Calculated properties

rev-vdW-DF2 predicts that the band of the Si-O stretch of OH bonded to Si (mixed with the bend of OH bonded to Si; motion of the slab's own bonds; the higher in wavenumber of 2 such; one mode per cell) at the reacting site before the step O-SiMe3* + ZrCp(NMe2)3 → O-Zr(C5H5)(NMe2)2* + SiMe3(NMe2) (earlier: SiMe3(NMe2) binds at O-H and loses NMe2 as HNMe2) on OH-terminated α-cristobalite SiO2(101) with 4.9 single Si-OH groups per nm² (1.6 nm² surface cell) has an average length of the stretching bonds of 1.645 Å.